Relaxed structures from a DFT study of interstitial N in Zn2SnO4 (P4122)

They can include metastable forms and reference structures, such as a clean host or a free molecule. Learned potentials proposed many of the starting structures, and made any amorphous part.

A periodic cell (NO64Sn16Zn32, charge -2, net moment 1 μB), relaxed in HSE06 with forces of up to 0.11 eV/Å left:
113
Lattice="6.133 6.133 -8.6148 6.133 -6.133 -8.6148 -6.133 6.133 -8.6148" pbc="T T T"
O 6.055 4.548 -23.601
Zn 4.713 6.118 -23.627
O 4.567 3.2 -21.593
Zn 6.154 4.736 -21.513
O 4.582 6.018 -21.523
O 7.725 3.2 -21.424
Sn 3.065 4.661 -21.447
Zn 4.573 7.683 -20.474
Sn 7.585 3.053 -19.367
O 6.221 4.549 -19.397
O 2.905 4.579 -19.4
O 9.046 1.549 -19.272
O 2.888 1.599 -19.301
O 6.207 1.56 -19.34
O 2.95 7.803 -19.321
Zn 4.565 4.558 -18.283
O 7.705 0.04 -17.277
Sn 3.104 1.297 -17.283
O 7.7 2.903 -17.31
O 1.603 6.38 -17.304
Sn 3.098 7.632 -17.273
O 1.596 9.117 -17.342
O 4.63 0.009 -17.202
Zn 0.047 1.315 -17.162
Zn 6.15 1.399 -17.226
Sn 9.2 1.388 -17.191
O 4.576 2.885 -17.156
O 4.574 6.223 -17.194
Zn -0.001 7.551 -17.22
O 10.699 0.019 -17.143
O 1.66 2.559 -17.097
Zn 1.479 4.566 -16.188
Zn 7.679 4.569 -16.163
Zn 1.537 10.678 -16.121
O 3.265 1.501 -15.161
O 3.203 7.716 -15.191
Zn 4.721 0.006 -15.09
O 9.325 1.534 -15.12
O 6.072 1.577 -15.131
Sn -1.445 3.045 -15.068
Sn 4.663 3.046 -15.108
O 6.028 4.555 -15.061
Zn -1.37 6.122 -15.09
Zn 4.727 6.131 -15.103
O -0.077 7.72 -15.098
O -0.098 1.525 -15.036
O 3.163 4.531 -15.018
Sn -1.455 9.2 -15.04
O 9.328 -1.594 -14.93
O -0.114 4.554 -14.879
Zn 1.596 1.521 -14.031
Zn 7.697 1.599 -14
Zn 1.565 7.696 -14.001
Zn 6.242 -1.266 -13.144
O 4.5 -0.006 -13.056
O -1.633 3.192 -13.005
O 4.54 3.21 -13.044
Sn 3.052 4.682 -12.955
Zn 6.114 4.748 -12.95
O -1.605 6.087 -12.965
O 4.536 6.06 -13.002
Sn 3.108 -1.448 -12.895
O 7.812 -0.001 -12.908
Zn -0.033 4.766 -12.893
O 1.578 6.064 -12.875
O 7.746 -2.935 -12.751
O 1.593 -0.091 -12.848
O 1.61 3.171 -12.839
O 7.685 3.242 -12.842
Zn 4.58 1.549 -11.868
Zn -1.613 7.698 -11.807
Zn 4.566 7.68 -11.838
O 6.086 -1.352 -11.298
O 2.938 4.541 -10.882
O -3.187 4.575 -10.89
O 6.194 4.603 -10.856
O 2.952 -1.598 -10.833
Zn 1.397 -0.01 -10.756
Zn 7.419 0.026 -10.763
Sn 1.46 3.053 -10.791
Sn 7.572 3.123 -10.772
O 0.09 4.547 -10.844
Zn 1.397 6.134 -10.779
O 6.159 -4.534 -10.702
O 0.082 1.574 -10.722
O 2.939 1.587 -10.662
O 6.182 1.654 -10.728
Sn 7.379 -2.895 -10.578
Zn 4.66 -1.514 -9.714
Zn -1.548 4.547 -9.739
Zn 4.599 4.579 -9.701
N 6.439 -1.851 -9.067
O 1.572 0.083 -8.657
O 1.579 2.947 -8.718
O -4.536 6.046 -8.718
Zn 0.009 1.382 -8.61
Sn 3.053 1.478 -8.586
O 4.454 -3.315 -8.452
O 4.527 0.157 -8.521
O -1.553 2.947 -8.525
O 4.54 2.97 -8.494
Zn 1.594 4.567 -7.528
O -0.07 1.582 -6.506
O 3.172 1.621 -6.526
Sn -1.459 3.05 -6.45
O -0.077 4.55 -6.458
O 3.179 -1.595 -6.375
O -2.934 4.526 -6.359
Zn 1.545 1.614 -5.317
O -1.65 3.14 -4.425
Sn 3.048 -1.423 -4.327
O 1.545 -0.066 -4.284
Zn 1.367 0.089 -2.2

A periodic cell (NO64Sn16Zn32, charge +1), relaxed in HSE06 with forces of up to 0.22 eV/Å left:
113
Lattice="6.133 6.133 -8.6148 6.133 -6.133 -8.6148 -6.133 6.133 -8.6148" pbc="T T T"
Zn 4.768 6.145 -23.709
O 6.076 4.579 -23.627
O 4.563 3.221 -21.628
O 4.526 6.053 -21.644
Zn 6.136 4.772 -21.5
O 7.729 3.201 -21.449
Zn 4.144 7.747 -20.808
O 2.963 4.56 -19.484
Sn 7.593 3.01 -19.402
O 6.272 4.532 -19.415
O 2.938 1.593 -19.288
O 6.201 1.555 -19.335
O 9.072 1.552 -19.292
O 2.883 7.717 -19.31
Zn 4.61 4.587 -18.302
O 1.576 0.085 -17.282
O 7.713 0.058 -17.281
O 1.596 2.942 -17.321
O 7.723 2.907 -17.336
O 1.603 6.221 -17.289
O 1.611 9.074 -17.332
O 4.558 0.073 -17.179
O 10.707 0.086 -17.169
Zn 0.013 1.403 -17.231
Sn 3.072 1.449 -17.227
Zn 6.132 1.378 -17.232
Sn 9.202 1.433 -17.227
Zn 0.033 7.527 -17.227
Sn 3.095 7.581 -17.24
O 4.553 2.934 -17.131
O 4.578 6.199 -17.106
Zn 1.567 4.594 -16.165
Zn 7.689 4.517 -16.127
O 3.201 1.589 -15.165
O 9.336 1.613 -15.173
O 3.206 7.735 -15.174
Zn 4.743 0.006 -15.08
O -0.074 1.604 -15.118
O 6.049 1.576 -15.135
Sn -1.44 3.111 -15.135
Sn 4.684 3.074 -15.074
Zn -1.367 6.156 -15.074
O -0.063 7.726 -15.139
Sn -1.423 9.221 -15.069
O 3.199 -1.573 -14.996
O -0.061 4.59 -15.044
O 3.2 4.557 -14.98
O 6.058 4.563 -15.015
Zn 4.694 6.128 -15.021
Zn 1.556 1.556 -13.993
Zn 7.661 1.563 -14.027
Zn 1.558 7.692 -14.007
O -1.625 3.288 -13.108
O 4.548 -2.919 -13.02
O 4.553 -0.073 -12.971
O 4.546 3.204 -13.012
O -1.572 6.085 -12.982
O 4.555 6.063 -12.955
Sn 9.186 -1.46 -12.939
Sn 3.067 -1.449 -12.946
Zn 6.131 -1.378 -12.92
O 7.718 -0.059 -12.883
Sn 3.071 4.698 -12.929
Zn -0.003 4.766 -12.931
Zn 6.129 4.752 -12.922
O 1.576 6.064 -12.873
O 7.717 -2.919 -12.818
O 1.584 -0.059 -12.8
O 1.606 3.219 -12.826
O 7.733 3.202 -12.834
Zn 4.589 1.556 -11.862
Zn -1.555 7.701 -11.848
N -0.22 1.842 -11.158
O 2.996 -1.65 -10.869
O -3.192 4.548 -10.88
O 2.966 4.559 -10.852
Sn 7.599 -3.048 -10.759
O 6.233 -1.555 -10.824
Zn 7.513 0.018 -10.775
Sn 1.509 3.13 -10.759
Sn 7.561 3.091 -10.77
O 0.081 4.572 -10.812
O 6.21 4.587 -10.823
Zn 1.382 6.143 -10.773
O 6.219 -4.537 -10.717
O 2.881 1.549 -10.659
O 6.19 1.597 -10.714
Zn 1.664 -0.177 -10.647
O -0.265 0.838 -10.477
Zn 4.635 -1.553 -9.684
Zn -1.561 4.584 -9.691
Zn 4.614 4.604 -9.677
O 1.524 2.86 -8.716
O 4.553 -3.202 -8.551
O 1.642 0.044 -8.61
O 4.586 0.092 -8.58
Sn 3.106 1.46 -8.589
O -1.532 2.897 -8.531
O 4.542 2.955 -8.519
Zn 0.107 1.281 -8.319
Zn -4.581 4.588 -7.551
Zn 1.544 4.579 -7.532
O 3.212 1.605 -6.543
Sn -1.452 3.082 -6.459
O 3.201 -1.539 -6.401
O -0.082 1.577 -6.395
O 3.191 4.532 -6.383
O -0.077 4.562 -6.413
Zn 1.587 1.575 -5.336
Sn 3.049 -1.399 -4.334
O 1.559 -0.057 -4.25
Zn -1.533 1.57 -3.23
Zn 1.395 0.02 -2.15

A periodic cell (NO64Sn16Zn32, charge +3), relaxed in DD-RSH-CAM with forces of up to 0.24 eV/Å left:
113
Lattice="6.133 6.133 -8.6148 6.133 -6.133 -8.6148 -6.133 6.133 -8.6148" pbc="T T T"
Zn 4.7 6.125 -23.677
O 6.018 4.549 -23.608
O 4.518 3.178 -21.623
Zn 6.134 4.742 -21.564
O 4.541 6.039 -21.564
O 7.768 3.185 -21.46
Zn 4.589 7.666 -20.438
O 2.953 4.484 -19.496
O 6.26 4.501 -19.522
Sn 7.629 3.029 -19.436
O 2.928 1.57 -19.287
O 6.18 1.612 -19.325
O 9.057 1.556 -19.278
O 2.948 7.737 -19.195
Zn 4.633 3.956 -18.707
O 7.738 2.943 -17.376
O 1.521 0.055 -17.286
O 7.677 0.113 -17.275
O 1.589 2.903 -17.331
O 1.527 9.132 -17.307
O 4.529 0.041 -17.163
O 10.661 0.091 -17.16
Sn 3.008 1.358 -17.242
Zn 6.103 1.376 -17.224
Sn 9.186 1.447 -17.218
O 1.665 6.236 -17.235
Sn 2.942 7.749 -17.166
O 4.466 2.816 -17.102
N 5.473 5.09 -16.851
O 4.733 6.06 -16.929
Zn 1.525 4.551 -16.159
Zn 1.497 10.756 -16.098
O 5.841 4.825 -15.695
O 3.107 1.506 -15.167
O 9.302 1.602 -15.174
O 3.194 7.753 -15.16
Zn 4.742 -0.016 -15.076
O -0.114 1.55 -15.123
O 5.998 1.668 -15.117
Sn -1.447 3.04 -15.059
Zn -1.385 6.118 -15.072
O -0.098 7.698 -15.133
Sn -1.461 9.187 -15.057
O 3.199 -1.582 -14.965
O 9.336 -1.593 -14.97
O 6.063 -1.544 -15.026
Sn 4.484 2.942 -15.042
O -0.085 4.53 -15.017
O 3.236 4.549 -14.949
Zn 4.597 6.397 -14.733
Zn 1.47 1.509 -13.969
Zn 7.671 1.554 -13.988
Zn 1.483 7.682 -13.965
O 4.605 3.265 -13.053
O 4.556 -2.916 -13.009
O 4.562 -0.072 -12.978
O -1.629 3.185 -13.015
O -1.616 6.009 -12.989
Sn 9.186 -1.454 -12.937
Sn 3.072 -1.434 -12.906
Zn 6.147 -1.372 -12.89
Zn -0.03 4.719 -12.92
Sn 3.024 4.672 -12.884
O 1.559 6.037 -12.868
O 4.545 6.029 -12.863
O 7.712 -2.933 -12.819
O 1.575 -0.093 -12.841
O 7.72 -0.073 -12.846
O 1.6 3.181 -12.825
O 7.654 3.217 -12.814
Zn 6.067 4.726 -12.681
Zn -1.565 7.618 -11.894
Zn 4.607 1.519 -11.809
O 2.947 -1.6 -10.86
O -3.232 4.535 -10.88
O 2.925 4.537 -10.862
Sn 7.575 -3.085 -10.772
O 6.264 -1.562 -10.798
Zn 1.37 0.007 -10.772
Sn 1.459 3.067 -10.781
Sn 7.569 3.063 -10.759
O 0.082 4.543 -10.826
O 6.222 -4.565 -10.709
Zn 7.58 -0.002 -10.747
O 2.949 1.615 -10.674
O 6.242 1.561 -10.687
O 6.209 4.543 -10.729
Zn 1.364 6.128 -10.749
O 0.081 1.59 -10.645
Zn 4.63 -1.562 -9.714
Zn -1.559 4.594 -9.735
Zn 4.554 4.591 -9.636
O 1.592 0.153 -8.688
O 1.633 2.986 -8.719
Zn 6.101 -4.739 -8.609
O 4.54 0.063 -8.565
Zn 6.101 1.374 -8.609
Sn 3.11 1.486 -8.634
O 4.513 -3.191 -8.502
Zn 0.134 1.658 -8.544
O -1.584 2.87 -8.491
O 4.562 2.929 -8.497
Zn 2.017 -1.533 -7.858
Zn 1.576 4.631 -7.525
O 3.196 1.586 -6.576
O -0.109 1.617 -6.493
O 3.224 -1.6 -6.369
Sn -1.44 3.142 -6.429
Zn 1.572 1.553 -5.37
Sn 3.026 -1.474 -4.323
O 1.497 -0.143 -4.306
Zn -1.553 1.607 -3.156
Zn 1.387 -0.006 -2.143

A periodic cell (NO64Sn16Zn32, charge +2, net moment 1 μB), relaxed in DD-RSH-CAM with forces of up to 0.18 eV/Å left:
113
Lattice="6.133 6.133 -8.6148 6.133 -6.133 -8.6148 -6.133 6.133 -8.6148" pbc="T T T"
Zn 4.708 6.122 -23.678
O 4.518 3.174 -21.626
Zn 6.146 4.737 -21.566
O 4.549 6.033 -21.566
O 7.777 3.19 -21.461
Zn 4.596 7.665 -20.445
O 2.955 4.482 -19.48
O 6.266 4.491 -19.533
O 6.205 1.578 -19.352
Sn 7.624 3.023 -19.436
O 2.909 1.537 -19.289
O 9.065 1.558 -19.282
O 2.962 7.722 -19.198
Zn 4.635 4.048 -18.611
O 7.731 2.928 -17.379
O 1.513 0.035 -17.276
O 7.689 0.096 -17.285
O 1.594 2.885 -17.326
O 1.571 9.085 -17.299
O 4.53 0.001 -17.156
O 10.66 0.086 -17.159
Sn 3.011 1.322 -17.231
Zn 6.099 1.338 -17.246
Sn 9.184 1.44 -17.222
O 4.491 2.709 -17.157
O 1.653 6.223 -17.236
Zn -0.001 7.508 -17.212
Sn 3.011 7.674 -17.157
N 5.194 5.147 -16.964
O 4.734 6.362 -16.854
Zn 1.514 4.543 -16.156
Zn 1.517 10.719 -16.102
O 5.749 4.765 -15.8
O 3.148 1.542 -15.17
O 9.3 1.589 -15.176
Zn 4.748 0.031 -15.05
O -0.116 1.559 -15.118
O 6.022 1.679 -15.122
Sn -1.469 3.039 -15.069
Sn 4.542 3.02 -15.129
Zn -1.403 6.12 -15.077
O -0.093 7.696 -15.123
O 3.213 7.779 -15.133
Sn -1.455 9.182 -15.055
O 3.201 -1.559 -14.951
O 9.337 -1.601 -14.96
O 6.068 -1.508 -15.006
O -0.113 4.531 -15.022
O 3.184 4.538 -14.972
O -0.108 10.674 -14.998
Zn 4.693 6.415 -14.747
Zn 1.502 1.521 -13.987
Zn 7.665 1.541 -13.984
Zn 1.513 7.683 -13.976
O 4.613 3.278 -13.098
O 4.557 -2.893 -12.999
O 4.571 -0.062 -12.96
O -1.639 3.186 -13.025
O -1.626 6.009 -12.992
Sn 9.195 -1.455 -12.92
Sn 3.075 -1.416 -12.898
Zn 6.147 -1.375 -12.876
Zn -0.034 4.721 -12.924
Sn 3.027 4.672 -12.927
O 1.56 6.031 -12.88
O 4.549 6.026 -12.88
O 7.725 -2.928 -12.797
O 1.578 -0.083 -12.844
O 7.726 -0.08 -12.831
O 1.599 3.182 -12.825
O 7.661 3.203 -12.804
Zn 6.061 4.705 -12.68
Zn -1.564 7.622 -11.878
Zn 4.618 1.548 -11.83
O 2.943 -1.602 -10.859
O -3.222 4.525 -10.882
O 2.933 4.528 -10.889
Sn 7.58 -3.094 -10.755
O 6.258 -1.577 -10.78
Zn 1.361 -0.002 -10.762
Sn 1.461 3.058 -10.782
O 0.088 4.535 -10.835
Zn 1.384 6.115 -10.768
O 6.219 -4.571 -10.71
Zn 7.569 -0.011 -10.733
O 0.087 1.587 -10.669
O 2.966 1.624 -10.678
O 6.247 1.565 -10.691
Sn 7.592 3.054 -10.741
O 6.218 4.528 -10.723
Zn 4.606 -1.56 -9.694
Zn -1.549 4.562 -9.72
Zn 4.551 4.586 -9.641
O 1.598 0.157 -8.694
O 1.637 2.977 -8.721
Zn 6.103 -4.744 -8.604
O 4.563 0.076 -8.563
Sn 3.115 1.472 -8.637
O 4.518 -3.208 -8.504
Zn 0.132 1.622 -8.524
O -1.584 2.91 -8.475
O 4.562 2.93 -8.493
Zn 1.786 -1.531 -7.764
Zn 1.57 4.62 -7.52
O 3.204 1.581 -6.575
O 3.168 -1.619 -6.374
O -0.059 1.693 -6.431
Sn -1.434 3.172 -6.429
Zn 1.592 1.563 -5.345
Sn 3.018 -1.474 -4.324
O 1.49 -0.152 -4.304
Zn -1.549 1.608 -3.175
Zn 1.387 -0.015 -2.143

A periodic cell (NO64Sn16Zn32, charge +1, net moment 2 μB), relaxed in DD-RSH-CAM with forces of up to 0.23 eV/Å left:
113
Lattice="6.133 6.133 -8.6148 6.133 -6.133 -8.6148 -6.133 6.133 -8.6148" pbc="T T T"
Zn 4.793 6.128 -23.661
O 4.496 3.195 -21.709
O 4.594 6.009 -21.565
Zn 6.169 4.691 -21.515
O 7.786 3.199 -21.375
O 5.272 1.705 -19.551
O 2.95 4.509 -19.507
O 6.301 4.514 -19.407
O 2.777 1.547 -19.316
Sn 7.797 3.175 -19.32
O 2.944 7.716 -19.29
N 6.401 1.512 -19.227
O 9.128 1.594 -19.246
Zn 4.607 4.56 -18.32
O 1.625 0.086 -17.275
O 7.798 0.079 -17.256
Sn 3.107 1.453 -17.267
O 1.627 2.931 -17.338
O 7.798 2.914 -17.3
O 1.598 6.224 -17.289
O 1.611 9.062 -17.343
O 4.613 0.107 -17.194
O 10.75 0.072 -17.169
Zn 0.056 1.389 -17.213
Sn 9.293 1.442 -17.192
O 4.563 6.213 -17.204
Zn 0.032 7.539 -17.233
Sn 3.084 7.582 -17.239
O 4.588 2.912 -17.125
Zn 6.255 1.337 -17.014
Zn 1.574 4.584 -16.167
O 3.234 1.586 -15.201
O 9.389 1.574 -15.155
O 3.21 7.729 -15.19
Zn 4.721 -0.005 -15.076
O -0.046 1.57 -15.118
O 6.068 1.577 -15.067
Sn -1.398 3.06 -15.063
Sn 4.695 3.069 -15.078
Zn -1.357 6.115 -15.114
Zn 4.736 6.124 -15.102
O -0.074 7.723 -15.121
Sn -1.431 9.22 -15.121
O 3.219 -1.585 -14.985
O 9.355 -1.57 -14.996
O 3.223 4.543 -14.989
O -0.049 4.553 -15.016
O 6.058 4.551 -15.031
O -0.049 10.676 -15.008
Zn 1.589 1.545 -14.002
Zn 7.728 1.54 -13.977
Zn 1.563 7.683 -13.989
O 4.564 -2.922 -13.051
O -1.613 5.992 -13.063
O 4.578 -0.077 -12.992
O -1.562 3.186 -13.023
O 4.558 3.202 -13.038
O 4.571 6.038 -12.988
Sn 3.105 -1.436 -12.944
Zn 6.148 -1.387 -12.948
Sn 9.209 -1.447 -12.942
O 1.606 -0.099 -12.868
O 7.73 -0.101 -12.879
Sn 3.094 4.67 -12.949
Zn 6.15 4.741 -12.936
Zn 0.024 4.761 -12.906
O 7.759 -2.965 -12.826
O 1.624 3.202 -12.818
O 7.724 3.188 -12.823
O 1.618 6.047 -12.838
Zn -2.278 7.637 -12.353
Zn -1.533 1.532 -11.851
Zn 4.616 1.553 -11.852
O 3.054 -1.525 -10.869
O -3.173 4.528 -10.9
O 2.986 4.517 -10.881
Sn 7.548 -3.054 -10.764
O 6.24 -1.55 -10.839
Zn 1.412 0.03 -10.789
Zn 7.562 0.008 -10.776
Sn 1.472 3.044 -10.78
Sn 7.607 3.067 -10.768
O 0.15 4.572 -10.815
O 6.249 4.555 -10.838
O 6.186 -4.539 -10.709
O 0.103 1.574 -10.727
O 2.95 1.584 -10.675
O 6.245 1.585 -10.724
Zn 1.623 6.019 -10.715
Zn 4.67 -1.527 -9.652
Zn -1.519 4.589 -9.711
Zn 4.636 4.577 -9.691
O 1.603 0.082 -8.674
O 1.61 2.922 -8.735
O 4.58 0.106 -8.553
Zn 0.008 1.383 -8.636
Sn 3.08 1.448 -8.626
O 4.598 -3.197 -8.495
O -1.582 2.932 -8.53
O 4.558 2.925 -8.531
Zn -4.564 4.582 -7.55
Zn 1.57 -1.539 -7.523
Zn 1.577 4.55 -7.532
O 3.207 1.606 -6.573
O -0.101 1.572 -6.548
Sn -1.446 3.069 -6.487
O 3.219 -1.639 -6.381
O -0.077 4.552 -6.429
Zn 1.496 1.545 -5.454
Sn 3.063 -1.517 -4.341
O 1.634 -0.077 -4.288
Zn -1.518 1.55 -3.266
Zn 1.364 0.002 -2.153

A periodic cell (NO64Sn16Zn32, net moment 1 μB), relaxed in DD-RSH-CAM with forces of up to 0.17 eV/Å left:
113
Lattice="6.133 6.133 -8.6148 6.133 -6.133 -8.6148 -6.133 6.133 -8.6148" pbc="T T T"
Zn 4.755 6.145 -23.7
O 6.054 4.57 -23.635
O 4.543 3.214 -21.641
O 4.513 6.037 -21.645
Zn 6.123 4.77 -21.491
O 7.747 3.191 -21.439
Zn 4.297 7.732 -20.7
O 2.945 4.55 -19.501
Sn 7.599 3.013 -19.399
O 6.25 4.468 -19.436
O 2.935 1.597 -19.277
O 6.226 1.554 -19.335
O 9.08 1.567 -19.278
O 2.877 7.713 -19.295
Zn 4.616 4.619 -18.313
O 1.584 0.1 -17.28
O 7.723 0.079 -17.271
O 1.6 2.942 -17.332
O 7.734 2.907 -17.338
O 1.583 6.237 -17.286
O 1.606 9.073 -17.34
O 4.55 0.083 -17.182
O 10.702 0.1 -17.172
Zn 0.015 1.411 -17.228
Zn 6.131 1.385 -17.237
Sn 9.203 1.443 -17.222
Sn 3.076 1.459 -17.226
Zn 0.021 7.545 -17.23
Sn 3.087 7.58 -17.238
O 4.547 2.931 -17.13
O 4.502 6.164 -17.06
Zn 1.568 4.603 -16.159
Zn 7.691 4.526 -16.119
O 3.199 1.591 -15.176
O 9.338 1.619 -15.181
O 3.197 7.749 -15.18
Zn 4.731 0.002 -15.08
O -0.091 1.606 -15.121
O 6.036 1.575 -15.132
Sn -1.444 3.109 -15.116
Sn 4.677 3.065 -15.084
O -0.08 4.586 -15.052
Zn -1.387 6.156 -15.082
O -0.084 7.732 -15.136
Sn -1.439 9.22 -15.071
O 3.203 -1.582 -14.981
O 3.205 4.538 -14.967
O 6.045 4.542 -15.011
Zn 4.691 6.124 -15.032
Zn 1.54 1.562 -13.974
Zn 7.662 1.555 -14.019
Zn 1.552 7.693 -14.013
O -1.627 3.283 -13.103
O 4.546 -2.924 -13.03
O 4.548 -0.09 -12.969
O 4.544 3.205 -13.027
O 4.559 6.049 -12.963
O -1.584 6.078 -12.986
Sn 3.065 -1.458 -12.938
Sn 9.181 -1.464 -12.939
Zn 6.127 -1.393 -12.923
O 7.709 -0.081 -12.886
Sn 3.072 4.695 -12.93
Zn 6.133 4.732 -12.924
Zn 0 4.769 -12.93
O 1.594 6.064 -12.884
O 7.718 -2.93 -12.818
O 1.59 -0.089 -12.837
O 1.622 3.246 -12.845
O 7.735 3.205 -12.826
Zn 4.575 1.554 -11.853
Zn -1.541 7.696 -11.842
N -0.141 1.907 -11.129
O 2.965 -1.63 -10.873
O -3.195 4.543 -10.89
O 2.963 4.555 -10.869
Sn 7.604 -3.051 -10.763
O 6.238 -1.568 -10.822
Zn 7.517 0.017 -10.775
Sn 1.487 3.135 -10.774
Sn 7.575 3.082 -10.771
O 0.113 4.633 -10.822
O 6.23 4.575 -10.821
Zn 1.415 6.15 -10.775
O 6.236 -4.537 -10.718
Zn 1.575 -0.144 -10.67
O 2.891 1.569 -10.657
O 6.204 1.602 -10.725
O -0.123 0.851 -10.35
Zn 4.615 -1.538 -9.688
Zn -1.532 4.58 -9.711
Zn 4.608 4.602 -9.685
O 1.559 2.89 -8.727
O 1.673 0.037 -8.573
O 4.582 0.112 -8.583
Sn 3.089 1.464 -8.604
O 4.546 -3.197 -8.533
O -1.576 2.913 -8.516
O 4.539 2.953 -8.513
Zn 0.073 1.27 -8.402
Zn -4.582 4.59 -7.544
Zn 1.54 4.574 -7.542
O 3.214 1.614 -6.561
Sn -1.46 3.074 -6.468
O 3.206 -1.556 -6.382
O -0.096 1.577 -6.446
O 3.189 4.528 -6.372
O -0.095 4.552 -6.417
Zn 1.571 1.559 -5.368
Sn 3.057 -1.413 -4.331
O 1.569 -0.075 -4.256
Zn -1.527 1.561 -3.232
Zn 1.408 0.014 -2.152

A periodic cell (NO64Sn16Zn32, charge -1), relaxed in DD-RSH-CAM with forces of up to 0.11 eV/Å left:
113
Lattice="6.133 6.133 -8.6148 6.133 -6.133 -8.6148 -6.133 6.133 -8.6148" pbc="T T T"
Zn 4.707 6.148 -23.675
O 6.01 4.569 -23.62
O 4.489 3.228 -21.615
O 4.514 6.062 -21.569
Zn 6.116 4.765 -21.519
O 7.702 3.267 -21.42
Zn 4.567 7.694 -20.437
O 2.856 4.58 -19.49
O 6.184 4.634 -19.442
O 2.849 1.576 -19.28
O 9.075 1.603 -19.267
Sn 7.447 3.06 -19.326
O 2.91 7.743 -19.244
Zn 4.508 4.7 -18.32
O 5.318 2.459 -18.035
O 7.774 0.048 -17.283
O 1.538 0.096 -17.257
O 1.474 2.932 -17.321
O 7.849 2.985 -17.324
O 1.557 6.242 -17.252
O 1.561 9.086 -17.312
O 10.682 0.098 -17.164
Sn 3.013 1.461 -17.208
Sn 9.222 1.484 -17.243
N 4.345 3.069 -17.168
O 4.536 6.297 -17.154
Zn -0.022 7.541 -17.194
Sn 3.031 7.617 -17.184
O 4.455 0.018 -17.114
Zn 6.173 1.069 -17.051
Zn 1.526 4.586 -16.139
Zn 1.526 10.737 -16.117
O 9.327 1.601 -15.177
O 6.03 1.536 -15.094
O -0.113 1.58 -15.086
O 3.172 1.569 -15.128
Sn 4.699 3.07 -15.114
Zn 4.724 6.14 -15.066
O -0.116 7.727 -15.087
O 3.17 7.758 -15.144
O 6.011 -1.56 -15.016
O 9.309 -1.584 -14.955
Zn 4.604 0 -15.002
Sn -1.456 3.076 -15.049
O 3.199 4.532 -14.984
O -0.107 4.564 -15.002
O 6.062 4.568 -15.004
Zn -1.414 6.142 -15.042
Sn -1.473 9.209 -15.037
O 3.168 -1.583 -14.924
Zn 1.533 1.544 -13.973
Zn 7.682 1.554 -13.984
Zn 1.487 7.704 -13.879
O 4.523 -2.922 -13.005
O -1.613 3.206 -13.002
O 4.554 3.183 -13.05
O -1.617 6.048 -12.953
O 1.615 5.971 -12.958
O 4.547 6.027 -12.972
Sn 3.032 -1.458 -12.861
Zn 6.107 -1.388 -12.91
Sn 9.165 -1.435 -12.908
O 4.522 -0.097 -12.924
O 7.68 -0.075 -12.866
Sn 3.078 4.639 -12.949
Zn 6.127 4.736 -12.923
Zn -0.016 4.787 -12.894
O 7.687 -2.915 -12.806
O 1.567 -0.068 -12.842
O 1.595 3.182 -12.797
O 7.716 3.2 -12.801
Zn 4.57 1.554 -11.835
Zn 4.552 7.676 -11.844
Zn -1.552 7.712 -11.749
O 0.304 7.592 -11.257
O -3.224 4.54 -10.859
O 2.939 4.533 -10.883
Sn 7.534 -3.058 -10.751
O 2.879 -1.592 -10.828
O 6.179 -1.565 -10.805
Sn 1.438 3.076 -10.761
Sn 7.565 3.075 -10.751
O 0.09 4.565 -10.8
O 6.205 4.556 -10.808
Zn 1.498 6.128 -10.832
O 6.184 -4.553 -10.728
Zn 1.387 0.009 -10.743
Zn 7.497 0.004 -10.743
O 0.073 1.6 -10.697
O 6.204 1.591 -10.696
O 2.926 1.612 -10.64
Zn 4.537 -1.548 -9.673
Zn -1.571 4.576 -9.685
Zn 4.576 4.597 -9.672
O 1.58 2.942 -8.708
Zn 6.113 -4.713 -8.596
O 1.56 0.12 -8.638
Zn -0.018 1.434 -8.594
Sn 3.052 1.464 -8.593
O 4.568 -3.189 -8.481
O 4.533 0.102 -8.539
O 4.522 2.945 -8.479
O -1.621 2.956 -8.483
Zn 1.553 -1.537 -7.534
Zn 1.538 4.553 -7.502
O -0.111 1.602 -6.486
O 3.174 1.612 -6.545
Sn -1.482 3.083 -6.434
O 3.194 -1.589 -6.338
Zn 1.524 1.556 -5.355
Sn 3.051 -1.443 -4.291
O 1.56 -0.092 -4.25
Zn 1.368 0.017 -2.148
